Relaxed structures from a DFT study of interstitial B at the C core of the basal 90° Shockley partial in SiC (P63mc)

They can include metastable forms and reference structures, such as a clean host or a free molecule. Learned potentials proposed many of the starting structures, and made any amorphous part.

The host after the guest has left (448 C and 448 Si atoms), relaxed in r2SCAN:
896
Lattice="19.5304 -20.1947 -1.4829 17.7455 20.1947 1.5496 0 0 12.3107" pbc="T T T"
C 6.933 -3.002 -0.087
C 19.104 -17.973 -0.004
Si 20.904 -17.351 0.004
C 20.989 -15.457 0.015
C 15.692 -15.422 -0.001
Si 17.467 -14.802 0.009
Si 22.783 -14.835 0.019
C 17.501 -12.907 0.024
C 22.819 -12.928 0.035
Si 15.738 -12.272 0.02
Si 21.045 -12.291 0.033
Si 26.391 -12.32 0.047
C 10.427 -10.406 0.019
C 15.734 -10.391 0.032
C 21.053 -10.395 0.046
Si 13.961 -9.769 0.028
Si 19.273 -9.761 0.043
C 8.642 -7.94 0.001
C 13.936 -7.889 0.037
Si 10.405 -7.322 0.016
Si 15.693 -7.252 0.049
C 10.383 -5.458 0.02
C 31.806 -5.315 0.036
Si 6.899 -4.862 -0.035
Si 28.176 -4.575 0.041
C 33.728 -2.811 0.011
C 28.167 -2.6 0.008
Si 5.25 -2.283 -0.037
Si 31.961 -2.148 -0.009
C 26.399 -10.401 0.055
Si 24.619 -9.753 0.054
C 19.249 -7.864 0.056
C 24.614 -7.834 0.067
C 29.97 -7.824 0.055
Si 21.021 -7.233 0.064
Si 26.397 -7.179 0.069
C 15.638 -5.368 0.067
C 20.967 -5.341 0.082
C 26.381 -5.257 0.083
Si 12.119 -4.793 0.054
Si 17.388 -4.725 0.077
Si 22.736 -4.694 0.093
C 12.045 -2.908 0.083
C 17.272 -2.832 0.097
C 22.621 -2.8 0.122
Si 10.273 -2.353 0.095
Si 15.474 -2.213 0.096
Si 20.794 -2.187 0.111
Si 26.224 -2.075 0.134
C 15.25 -0.328 0.12
C 20.581 -0.304 0.129
Si 18.777 0.324 0.113
Si 13.417 0.285 0.151
Si 24.05 0.369 0.192
C 9.827 -0.525 0.339
C 25.843 -0.219 0.301
C 8.231 -0.56 0.969
C 29.621 -0.192 1.312
Si 7.851 -2.39 1.401
Si 31.411 0.389 1.439
Si 6.763 2.768 1.449
Si 18.25 -17.334 1.537
C 18.334 -15.442 1.548
Si 14.835 -14.772 1.539
Si 7.76 -7.345 1.535
C 7.766 -5.489 1.512
C 4.388 -2.9 1.503
C 30.994 -2.757 1.542
Si 2.672 -2.224 1.502
Si 34.657 -2.185 1.548
Si 29.206 -2.048 1.508
C 2.855 -0.327 1.497
C 34.867 -0.292 1.516
Si 4.654 0.292 1.494
Si 36.667 0.331 1.542
C 4.918 2.18 1.485
C 31.589 2.278 1.51
Si 33.364 2.884 1.53
Si 28.169 3.025 1.53
C 6.819 4.674 1.5
C 28.182 4.873 1.545
Si 29.951 5.457 1.545
Si 10.429 10.439 1.545
C 15.792 12.308 1.538
C 21.089 12.272 1.545
Si 17.575 12.926 1.538
Si 22.86 12.872 1.546
Si 12.238 12.976 1.534
C 22.883 14.739 1.533
C 17.628 14.818 1.524
Si 19.416 15.439 1.525
Si 14.091 15.486 1.516
C 19.525 17.336 1.511
Si 17.787 17.99 1.502
C 23.661 -15.476 1.561
Si 20.118 -14.818 1.557
C 14.857 -12.888 1.556
C 20.155 -12.917 1.57
C 25.492 -12.949 1.583
Si 13.092 -12.263 1.553
Si 18.386 -12.284 1.566
Si 23.716 -12.302 1.579
C 13.084 -10.394 1.563
C 18.389 -10.394 1.578
C 23.726 -10.395 1.59
Si 11.309 -9.79 1.557
Si 16.613 -9.762 1.574
Si 21.943 -9.759 1.588
Si 27.291 -9.75 1.597
C 11.291 -7.923 1.556
C 16.585 -7.871 1.587
C 21.927 -7.854 1.601
C 27.294 -7.82 1.604
Si 13.046 -7.284 1.575
Si 18.35 -7.242 1.596
Si 23.705 -7.212 1.608
Si 29.076 -7.17 1.593
C 13.005 -5.409 1.59
C 18.292 -5.354 1.613
C 23.664 -5.313 1.626
C 29.088 -5.235 1.582
Si 9.525 -4.892 1.574
Si 14.743 -4.744 1.606
Si 20.052 -4.714 1.623
Si 30.919 -4.658 1.572
Si 25.443 -4.646 1.632
C 9.533 -3.057 1.615
C 14.637 -2.852 1.629
C 19.933 -2.821 1.645
Si 12.847 -2.252 1.635
Si 18.124 -2.2 1.637
C 17.923 -0.315 1.649
C 10.508 2.095 1.613
C 15.948 2.205 1.626
C 21.256 2.229 1.637
C 26.434 2.392 1.639
Si 12.307 2.774 1.617
Si 17.71 2.838 1.625
Si 22.993 2.877 1.642
C 12.242 4.676 1.588
C 17.622 4.727 1.603
C 22.927 4.761 1.609
Si 8.628 5.284 1.552
Si 14.027 5.334 1.591
Si 19.386 5.364 1.603
Si 24.668 5.433 1.596
C 8.639 7.217 1.551
C 13.995 7.242 1.573
C 19.343 7.256 1.583
C 24.646 7.303 1.577
C 29.955 7.327 1.562
Si 12.207 7.866 1.564
Si 17.562 7.878 1.577
Si 22.871 7.894 1.58
Si 28.181 7.93 1.563
C 12.207 9.78 1.551
C 17.549 9.768 1.561
C 22.855 9.765 1.565
Si 15.775 10.407 1.554
Si 21.085 10.39 1.561
Si 26.396 10.389 1.563
C 25.351 -2.746 1.669
Si 23.488 -2.157 1.665
C 12.552 -0.37 1.708
C 23.223 -0.279 1.716
Si 16.109 0.312 1.65
Si 21.425 0.338 1.672
Si 10.671 0.198 1.804
Si 26.626 0.546 1.884
Si 7.453 0.21 2.722
Si 28.832 0.553 2.814
Si 6.922 -4.85 3.038
C 6.994 -2.975 2.976
Si 5.31 -2.261 3.009
C 5.586 -0.366 2.955
C 32.234 -0.26 2.995
Si 2.041 0.317 3.035
Si 34.033 0.35 3.049
C 7.682 2.104 2.963
C 2.238 2.208 3.031
C 29.011 2.399 3.048
Si 4.054 2.824 3.029
Si 5.935 5.329 3.045
C 16.879 17.36 3.046
C 19.11 -17.972 3.08
Si 20.912 -17.352 3.092
C 20.992 -15.458 3.099
C 15.691 -15.421 3.077
Si 17.466 -14.8 3.087
Si 22.787 -14.839 3.107
C 17.501 -12.906 3.102
C 22.82 -12.931 3.118
Si 15.737 -12.272 3.098
Si 21.046 -12.292 3.113
Si 26.393 -12.319 3.128
C 10.429 -10.405 3.095
C 15.734 -10.392 3.11
C 21.053 -10.395 3.124
C 26.4 -10.4 3.134
Si 13.961 -9.771 3.105
Si 19.273 -9.761 3.121
Si 24.62 -9.752 3.132
C 8.643 -7.946 3.078
C 13.935 -7.891 3.114
C 19.249 -7.864 3.133
C 24.614 -7.834 3.144
C 29.97 -7.823 3.133
Si 10.413 -7.343 3.1
Si 15.692 -7.254 3.126
Si 21.021 -7.233 3.142
Si 26.397 -7.179 3.146
C 10.401 -5.492 3.111
C 15.639 -5.37 3.142
C 31.806 -5.315 3.114
Si 12.13 -4.809 3.136
Si 28.176 -4.575 3.119
C 33.727 -2.81 3.092
C 28.167 -2.6 3.085
Si 31.961 -2.148 3.07
C 34.209 2.241 3.07
Si 9.548 2.693 3.113
Si 30.77 2.948 3.055
C 9.533 4.627 3.106
C 14.943 4.712 3.134
C 20.283 4.737 3.146
C 25.55 4.834 3.137
C 30.815 4.822 3.08
Si 11.326 5.299 3.119
Si 16.717 5.354 3.136
Si 22.036 5.382 3.143
Si 27.304 5.471 3.094
C 11.314 7.222 3.104
C 16.675 7.252 3.118
C 21.999 7.267 3.122
C 27.298 7.332 3.1
Si 9.534 7.866 3.091
Si 14.888 7.874 3.11
Si 20.223 7.881 3.119
Si 25.522 7.916 3.112
C 9.537 9.789 3.083
C 14.882 9.773 3.094
C 20.206 9.763 3.103
C 25.511 9.777 3.104
Si 13.104 10.418 3.087
Si 18.436 10.4 3.096
Si 23.737 10.384 3.102
C 13.122 12.33 3.075
C 18.449 12.294 3.08
C 23.735 12.255 3.087
Si 14.914 12.945 3.074
Si 20.224 12.909 3.081
C 14.966 14.84 3.059
C 20.269 14.795 3.067
Si 22.045 15.404 3.066
Si 16.766 15.462 3.061
C 20.967 -5.341 3.159
C 26.381 -5.257 3.16
Si 17.388 -4.726 3.153
Si 22.736 -4.695 3.17
C 12.074 -2.925 3.17
C 17.274 -2.833 3.172
C 22.621 -2.8 3.198
Si 10.308 -2.396 3.185
Si 15.477 -2.215 3.17
Si 20.794 -2.188 3.187
Si 26.224 -2.075 3.212
C 15.256 -0.33 3.192
C 20.583 -0.304 3.204
Si 13.425 0.282 3.221
Si 18.779 0.323 3.185
C 13.254 2.175 3.161
C 18.615 2.216 3.166
C 23.872 2.26 3.188
Si 15.028 2.821 3.158
Si 20.365 2.851 3.17
Si 25.574 2.972 3.175
Si 24.05 0.37 3.27
C 25.843 -0.219 3.379
C 9.888 -0.562 3.456
C 8.307 -0.555 4.131
C 29.619 -0.192 4.389
Si 7.885 -2.386 4.492
Si 4.768 0.285 4.534
Si 31.408 0.389 4.516
Si 6.792 2.764 4.527
Si 18.247 -17.332 4.613
C 18.331 -15.44 4.625
Si 14.835 -14.772 4.617
Si 20.115 -14.815 4.635
C 14.858 -12.889 4.634
C 20.153 -12.916 4.648
Si 13.093 -12.264 4.631
Si 18.385 -12.283 4.644
C 13.087 -10.397 4.642
Si 11.312 -9.797 4.637
C 11.297 -7.934 4.641
Si 7.763 -7.347 4.611
C 7.773 -5.49 4.589
Si 30.918 -4.658 4.65
C 4.428 -2.881 4.562
C 30.993 -2.757 4.62
Si 2.704 -2.22 4.57
Si 34.66 -2.184 4.628
Si 29.204 -2.048 4.586
C 2.936 -0.325 4.555
C 34.877 -0.291 4.598
Si 36.684 0.332 4.628
C 4.952 2.174 4.557
C 31.587 2.279 4.588
Si 33.362 2.885 4.607
Si 28.169 3.025 4.608
C 6.831 4.672 4.578
C 28.182 4.873 4.622
Si 8.636 5.29 4.63
Si 29.951 5.457 4.623
C 8.642 7.221 4.629
C 29.956 7.327 4.639
Si 12.209 7.869 4.641
Si 28.182 7.93 4.64
C 12.207 9.782 4.628
C 17.55 9.77 4.638
C 22.856 9.764 4.643
Si 10.43 10.441 4.622
Si 15.776 10.408 4.631
Si 21.087 10.393 4.638
Si 26.396 10.386 4.641
C 15.794 12.31 4.615
C 21.094 12.279 4.622
Si 17.577 12.929 4.616
Si 22.866 12.882 4.622
Si 12.238 12.977 4.611
C 17.632 14.821 4.603
C 22.898 14.757 4.604
Si 19.42 15.445 4.604
Si 14.091 15.486 4.595
C 19.531 17.341 4.593
Si 17.792 17.992 4.585
C 17.983 19.888 4.572
C 25.496 -12.957 4.663
Si 23.719 -12.304 4.658
C 18.388 -10.394 4.656
C 23.727 -10.396 4.668
Si 16.612 -9.762 4.652
Si 21.944 -9.759 4.666
Si 27.291 -9.748 4.675
C 16.584 -7.872 4.664
C 21.927 -7.854 4.679
C 27.294 -7.819 4.682
Si 13.05 -7.29 4.655
Si 18.35 -7.242 4.674
Si 23.705 -7.212 4.686
Si 29.076 -7.17 4.671
C 13.014 -5.418 4.671
C 18.292 -5.355 4.69
C 23.663 -5.312 4.704
C 29.088 -5.235 4.66
Si 9.536 -4.908 4.656
Si 14.749 -4.748 4.685
Si 20.052 -4.715 4.701
Si 25.443 -4.646 4.709
C 9.556 -3.077 4.702
C 14.654 -2.856 4.708
C 19.935 -2.822 4.721
C 25.35 -2.746 4.747
Si 12.872 -2.257 4.717
Si 18.128 -2.201 4.713
Si 23.487 -2.158 4.743
C 17.934 -0.316 4.721
Si 16.127 0.312 4.718
Si 21.423 0.338 4.75
C 10.528 2.089 4.684
C 15.953 2.205 4.698
C 21.255 2.229 4.715
C 26.434 2.392 4.717
Si 12.321 2.776 4.69
Si 17.713 2.839 4.699
Si 22.992 2.877 4.719
C 12.249 4.678 4.664
C 17.624 4.728 4.679
C 22.927 4.761 4.686
Si 14.031 5.337 4.667
Si 19.387 5.365 4.679
Si 24.668 5.433 4.674
C 13.997 7.244 4.651
C 19.343 7.257 4.66
C 24.646 7.303 4.655
Si 17.563 7.88 4.654
Si 22.871 7.893 4.657
C 12.596 -0.372 4.787
C 23.222 -0.279 4.794
Si 10.727 0.186 4.893
Si 26.625 0.546 4.962
Si 7.533 0.215 5.824
Si 28.831 0.553 5.892
C 5.665 -0.372 6.046
C 7.721 2.106 6.04
C 19.108 -17.971 6.149
Si 6.932 -4.853 6.117
C 7.013 -2.977 6.052
Si 5.335 -2.264 6.088
Si 31.96 -2.147 6.147
C 32.232 -0.26 6.07
Si 2.118 0.31 6.117
Si 34.03 0.352 6.123
C 2.267 2.201 6.113
C 34.206 2.242 6.146
C 29.01 2.399 6.126
Si 4.093 2.796 6.119
Si 30.769 2.948 6.133
C 4.145 4.701 6.128
Si 5.948 5.315 6.13
C 14.967 14.841 6.137
C 20.281 14.803 6.143
Si 22.062 15.416 6.137
Si 16.768 15.464 6.139
C 16.883 17.361 6.125
Si 20.911 -17.352 6.159
C 20.991 -15.457 6.17
C 15.691 -15.421 6.154
Si 17.465 -14.8 6.164
Si 22.787 -14.84 6.178
C 17.5 -12.906 6.179
C 22.819 -12.931 6.191
Si 15.737 -12.271 6.176
Si 21.046 -12.292 6.189
Si 26.395 -12.317 6.205
C 10.43 -10.407 6.176
C 15.735 -10.391 6.188
C 21.053 -10.395 6.201
C 26.4 -10.399 6.211
Si 13.961 -9.771 6.185
Si 19.273 -9.761 6.198
Si 24.62 -9.751 6.21
C 8.646 -7.951 6.153
C 13.935 -7.891 6.197
C 19.249 -7.864 6.211
C 24.614 -7.833 6.222
C 29.97 -7.823 6.21
Si 10.415 -7.346 6.181
Si 15.693 -7.255 6.206
Si 21.021 -7.233 6.22
Si 26.397 -7.178 6.224
C 10.407 -5.497 6.195
C 15.641 -5.372 6.223
C 20.966 -5.341 6.237
C 26.381 -5.257 6.238
C 31.806 -5.315 6.192
Si 12.139 -4.815 6.215
Si 17.391 -4.727 6.232
Si 22.736 -4.694 6.248
Si 28.176 -4.574 6.196
C 12.097 -2.936 6.248
C 33.726 -2.811 6.168
C 28.166 -2.6 6.163
Si 15.491 -2.217 6.249
C 13.277 2.182 6.232
C 18.613 2.215 6.245
Si 9.582 2.706 6.184
Si 15.042 2.827 6.232
Si 20.364 2.851 6.248
C 9.546 4.637 6.18
C 14.951 4.718 6.211
C 20.282 4.737 6.224
C 25.55 4.835 6.214
C 30.814 4.822 6.158
Si 11.337 5.308 6.195
Si 16.722 5.358 6.212
Si 22.036 5.381 6.221
Si 27.304 5.472 6.171
C 11.319 7.229 6.182
C 16.678 7.255 6.195
C 21.999 7.266 6.199
C 27.298 7.333 6.178
Si 9.537 7.87 6.168
Si 14.892 7.878 6.187
Si 20.223 7.882 6.196
Si 25.522 7.915 6.19
C 9.539 9.792 6.161
C 14.883 9.776 6.171
C 20.207 9.765 6.18
C 25.511 9.775 6.181
Si 13.105 10.421 6.164
Si 18.437 10.402 6.174
Si 23.737 10.384 6.178
C 13.123 12.332 6.152
C 18.453 12.297 6.157
C 23.737 12.257 6.162
Si 14.915 12.946 6.151
Si 20.229 12.914 6.158
C 17.282 -2.835 6.251
C 22.621 -2.8 6.276
Si 10.34 -2.408 6.261
Si 20.794 -2.188 6.265
Si 26.224 -2.075 6.289
C 15.295 -0.33 6.261
C 20.581 -0.304 6.283
Si 13.492 0.289 6.278
Si 18.777 0.323 6.265
Si 24.049 0.369 6.348
C 23.871 2.26 6.265
Si 25.573 2.972 6.253
C 9.976 -0.575 6.524
C 25.842 -0.219 6.457
C 8.443 -0.55 7.191
C 29.619 -0.192 7.467
C 4.419 -2.899 7.627
Si 7.889 -2.38 7.568
Si 2.71 -2.225 7.649
Si 31.408 0.389 7.593
Si 6.859 2.728 7.625
C 18.029 19.888 7.65
Si 18.248 -17.333 7.686
C 18.331 -15.441 7.701
Si 14.835 -14.772 7.695
Si 20.115 -14.816 7.709
C 25.495 -12.954 7.735
C 14.857 -12.888 7.712
C 20.153 -12.917 7.724
Si 13.092 -12.264 7.709
Si 18.385 -12.283 7.721
Si 23.718 -12.303 7.732
C 13.085 -10.396 7.721
C 18.388 -10.394 7.734
C 23.727 -10.395 7.745
Si 11.31 -9.793 7.719
Si 16.613 -9.762 7.731
Si 21.943 -9.759 7.743
C 11.294 -7.927 7.727
C 16.585 -7.872 7.744
Si 7.765 -7.355 7.686
Si 13.048 -7.285 7.739
Si 29.076 -7.169 7.749
C 7.778 -5.506 7.661
C 29.088 -5.235 7.737
Si 9.534 -4.902 7.734
Si 30.919 -4.658 7.727
C 30.993 -2.757 7.697
Si 34.662 -2.185 7.7
Si 29.204 -2.048 7.663
C 3.01 -0.335 7.666
C 34.877 -0.291 7.665
Si 4.915 0.25 7.69
Si 36.682 0.332 7.688
C 5.01 2.147 7.663
C 10.579 2.121 7.743
C 31.587 2.279 7.665
Si 33.361 2.885 7.684
Si 28.169 3.025 7.686
C 6.851 4.654 7.664
C 12.265 4.696 7.74
C 28.182 4.873 7.7
Si 8.648 5.297 7.707
Si 14.042 5.346 7.744
Si 29.951 5.457 7.701
C 8.645 7.225 7.705
C 14.003 7.25 7.728
C 19.344 7.257 7.737
C 24.646 7.303 7.733
C 29.956 7.327 7.717
Si 12.214 7.876 7.718
Si 17.563 7.881 7.732
Si 22.871 7.893 7.735
Si 28.183 7.929 7.719
C 12.209 9.786 7.705
C 17.55 9.771 7.715
C 22.856 9.764 7.72
Si 10.43 10.442 7.7
Si 15.776 10.409 7.708
Si 21.088 10.394 7.715
Si 26.397 10.383 7.717
C 15.795 12.311 7.693
C 21.096 12.279 7.699
Si 17.579 12.93 7.693
Si 22.869 12.882 7.697
Si 12.238 12.977 7.689
C 17.636 14.822 7.678
C 22.905 14.758 7.678
Si 19.426 15.447 7.678
Si 14.091 15.486 7.672
C 19.546 17.346 7.662
Si 17.806 17.993 7.659
Si 27.292 -9.748 7.752
C 21.927 -7.854 7.757
C 27.294 -7.819 7.759
Si 18.35 -7.242 7.752
Si 23.705 -7.212 7.763
C 13.012 -5.411 7.758
C 18.293 -5.355 7.77
C 23.663 -5.312 7.781
Si 14.751 -4.748 7.766
Si 20.053 -4.715 7.779
Si 25.443 -4.646 7.787
C 9.554 -3.074 7.769
C 14.661 -2.857 7.79
C 19.935 -2.822 7.801
C 25.35 -2.746 7.825
Si 12.885 -2.255 7.792
Si 18.128 -2.201 7.795
Si 23.486 -2.158 7.821
C 12.694 -0.365 7.827
C 17.93 -0.316 7.806
Si 16.122 0.312 7.807
Si 21.422 0.338 7.828
C 15.95 2.206 7.781
C 21.254 2.229 7.793
C 26.433 2.392 7.795
Si 12.351 2.8 7.759
Si 17.712 2.839 7.78
Si 22.992 2.877 7.797
C 17.624 4.728 7.758
C 22.926 4.761 7.764
Si 19.387 5.365 7.758
Si 24.668 5.433 7.752
C 23.221 -0.279 7.872
Si 10.91 0.225 7.888
Si 26.625 0.546 8.04
Si 8.323 0.214 8.965
Si 28.832 0.552 8.97
C 6.968 -3.034 9.087
C 32.234 -0.26 9.145
C 7.857 2.105 9.126
C 19.105 -17.974 9.224
Si 20.906 -17.353 9.231
C 20.989 -15.458 9.245
C 15.691 -15.422 9.232
Si 17.466 -14.801 9.242
Si 22.784 -14.837 9.248
C 8.643 -7.942 9.236
Si 6.918 -4.879 9.177
C 33.728 -2.811 9.243
C 28.166 -2.6 9.241
Si 5.274 -2.348 9.192
Si 31.961 -2.148 9.223
Si 2.069 0.311 9.165
Si 34.032 0.351 9.196
C 2.252 2.202 9.175
C 34.207 2.241 9.221
C 29.011 2.399 9.204
Si 4.078 2.804 9.178
Si 30.769 2.948 9.21
C 4.14 4.706 9.193
C 30.814 4.822 9.236
Si 5.946 5.318 9.194
Si 27.304 5.471 9.249
Si 9.539 7.87 9.246
C 9.539 9.792 9.239
C 14.883 9.776 9.25
Si 13.105 10.421 9.244
C 13.123 12.331 9.23
C 18.451 12.295 9.235
C 23.736 12.255 9.24
Si 14.915 12.945 9.229
Si 20.227 12.91 9.235
C 14.968 14.841 9.213
C 20.277 14.796 9.218
Si 22.057 15.402 9.209
Si 16.769 15.462 9.213
C 16.884 17.36 9.195
C 17.501 -12.907 9.257
C 22.819 -12.93 9.266
Si 15.737 -12.272 9.254
Si 21.045 -12.291 9.265
Si 26.393 -12.318 9.28
C 10.428 -10.406 9.254
C 15.735 -10.392 9.266
C 21.053 -10.395 9.278
C 26.4 -10.399 9.287
Si 13.961 -9.77 9.263
Si 19.273 -9.761 9.276
Si 24.62 -9.752 9.287
C 13.937 -7.89 9.275
C 19.249 -7.864 9.289
C 24.614 -7.834 9.3
C 29.97 -7.823 9.288
Si 10.409 -7.329 9.266
Si 15.694 -7.254 9.285
Si 21.021 -7.233 9.297
Si 26.397 -7.179 9.302
C 10.392 -5.47 9.283
C 15.641 -5.37 9.303
C 20.967 -5.341 9.316
C 26.381 -5.257 9.316
C 31.806 -5.315 9.269
Si 12.121 -4.787 9.292
Si 17.39 -4.726 9.312
Si 22.736 -4.694 9.326
Si 28.176 -4.574 9.274
C 12.054 -2.896 9.322
C 17.279 -2.833 9.332
Si 10.288 -2.309 9.304
Si 15.484 -2.214 9.334
Si 20.794 -2.188 9.344
Si 18.776 0.323 9.347
C 13.262 2.183 9.323
C 18.612 2.216 9.324
C 23.871 2.26 9.343
Si 9.637 2.767 9.258
Si 15.036 2.825 9.317
Si 20.364 2.851 9.327
Si 25.573 2.972 9.331
C 9.573 4.671 9.256
C 14.949 4.717 9.291
C 20.282 4.737 9.302
C 25.55 4.834 9.292
Si 11.353 5.326 9.273
Si 16.721 5.357 9.292
Si 22.036 5.381 9.299
C 11.326 7.239 9.259
C 16.678 7.254 9.273
C 21.999 7.267 9.277
C 27.298 7.332 9.256
Si 14.892 7.879 9.266
Si 20.223 7.881 9.274
Si 25.522 7.916 9.268
C 20.206 9.764 9.256
C 25.512 9.777 9.26
Si 18.436 10.401 9.252
Si 23.737 10.384 9.256
C 22.621 -2.8 9.355
Si 26.224 -2.075 9.367
C 5.662 -0.513 9.38
C 10.057 -0.416 9.402
C 15.274 -0.328 9.359
C 20.58 -0.304 9.363
Si 13.457 0.29 9.385
Si 24.049 0.369 9.426
C 25.842 -0.219 9.535
C 7.164 -0.53 10.176
C 29.62 -0.192 10.544
Si 7.691 -2.358 10.636
C 7.76 -5.479 10.746
C 4.385 -2.931 10.735
Si 2.674 -2.238 10.726
Si 29.205 -2.048 10.741
C 2.852 -0.339 10.718
C 34.873 -0.292 10.741
Si 4.641 0.256 10.742
Si 31.41 0.389 10.67
C 4.948 2.148 10.706
C 31.588 2.278 10.743
Si 6.82 2.732 10.66
C 6.836 4.656 10.72
Si 14.092 15.486 10.749
C 19.536 17.335 10.733
Si 17.798 17.99 10.729
C 18 19.886 10.705
Si 18.248 -17.335 10.765
C 23.664 -15.481 10.785
C 18.332 -15.443 10.779
Si 14.836 -14.773 10.773
Si 20.116 -14.817 10.787
C 25.494 -12.955 10.81
C 14.858 -12.889 10.789
C 20.154 -12.917 10.801
Si 13.092 -12.263 10.787
Si 18.386 -12.284 10.799
Si 23.717 -12.303 10.809
C 13.085 -10.395 10.798
C 18.389 -10.394 10.811
C 23.726 -10.395 10.822
Si 11.31 -9.791 10.794
Si 16.613 -9.761 10.808
Si 21.943 -9.759 10.821
Si 27.291 -9.749 10.83
C 11.295 -7.926 10.799
C 16.586 -7.872 10.821
C 21.927 -7.854 10.834
C 27.294 -7.82 10.837
Si 7.762 -7.339 10.769
Si 13.047 -7.28 10.811
Si 18.351 -7.242 10.83
Si 23.706 -7.212 10.841
Si 29.076 -7.17 10.826
C 13.006 -5.403 10.828
C 18.293 -5.354 10.848
C 29.088 -5.235 10.815
Si 9.498 -4.831 10.798
Si 14.744 -4.743 10.842
Si 30.919 -4.658 10.805
C 9.455 -2.935 10.823
C 30.994 -2.757 10.774
Si 34.659 -2.186 10.777
Si 36.675 0.33 10.763
C 10.534 2.128 10.85
Si 33.362 2.884 10.761
Si 28.169 3.025 10.764
C 12.254 4.687 10.822
C 17.623 4.728 10.836
C 22.927 4.761 10.842
C 28.182 4.873 10.778
Si 8.64 5.289 10.782
Si 14.035 5.34 10.826
Si 19.386 5.365 10.836
Si 24.668 5.433 10.83
Si 29.951 5.457 10.779
C 8.642 7.22 10.783
C 14 7.246 10.807
C 19.343 7.256 10.815
C 24.646 7.303 10.811
C 29.956 7.327 10.795
Si 12.212 7.873 10.8
Si 17.563 7.879 10.81
Si 22.871 7.894 10.813
Si 28.182 7.929 10.797
C 12.208 9.784 10.786
C 17.549 9.769 10.793
C 22.856 9.765 10.798
Si 10.43 10.441 10.778
Si 15.775 10.408 10.787
Si 21.086 10.39 10.793
Si 26.397 10.388 10.798
C 15.793 12.309 10.771
C 21.091 12.273 10.777
Si 17.577 12.927 10.771
Si 22.862 12.874 10.775
Si 12.238 12.977 10.767
C 22.889 14.745 10.757
C 17.632 14.818 10.755
Si 19.421 15.439 10.753
C 23.664 -5.312 10.859
Si 20.052 -4.714 10.857
Si 25.443 -4.646 10.865
C 14.639 -2.849 10.865
C 19.934 -2.821 10.88
C 25.35 -2.746 10.902
Si 12.851 -2.243 10.871
Si 18.127 -2.2 10.873
Si 23.487 -2.157 10.899
C 12.566 -0.363 10.941
C 17.927 -0.314 10.887
Si 16.116 0.313 10.892
Si 21.423 0.338 10.906
C 15.948 2.206 10.862
C 21.255 2.229 10.871
C 26.434 2.392 10.872
Si 12.325 2.787 10.856
Si 17.71 2.839 10.859
Si 22.992 2.877 10.875
C 23.222 -0.279 10.95
Si 10.689 0.23 10.996
Si 26.626 0.546 11.117
Si 7.17 0.213 11.983
Si 28.833 0.552 12.047
C 32.234 -0.261 12.224
C 7.647 2.086 12.207
Si 4.059 2.815 12.249
C 5.412 -0.384 12.287
Si 2.025 0.312 12.26
Si 34.032 0.35 12.276
C 2.238 2.203 12.254
C 34.207 2.24 12.3
C 29.011 2.399 12.282
Si 9.534 2.68 12.348
Si 30.77 2.948 12.288
C 9.526 4.62 12.338
C 30.815 4.821 12.314
Si 5.939 5.319 12.267
Si 27.304 5.471 12.327
C 11.313 7.222 12.336
C 27.297 7.332 12.334
Si 9.533 7.866 12.324
Si 14.89 7.876 12.345
Si 25.522 7.917 12.346
C 9.537 9.789 12.317
C 14.882 9.774 12.328
C 20.205 9.762 12.335
C 25.511 9.777 12.338
Si 13.105 10.42 12.322
Si 18.434 10.398 12.33
Si 23.737 10.386 12.334
C 13.122 12.331 12.308
C 18.446 12.291 12.313
C 23.735 12.258 12.319
Si 14.914 12.944 12.307
Si 20.221 12.903 12.313
C 14.966 14.84 12.291
C 20.264 14.786 12.298
Si 22.041 15.384 12.301
Si 16.767 15.462 12.291
C 16.882 17.36 12.272
C 13.255 2.178 12.403
C 18.613 2.216 12.402
C 23.872 2.26 12.42
Si 15.029 2.822 12.396
Si 20.364 2.851 12.404
Si 25.574 2.972 12.409
C 14.945 4.714 12.37
C 20.282 4.737 12.38
C 25.55 4.834 12.37
Si 11.324 5.297 12.352
Si 16.718 5.355 12.37
Si 22.036 5.381 12.377
C 16.676 7.253 12.351
C 21.999 7.266 12.355
Si 20.222 7.88 12.352
C 17.973 19.886 13.797
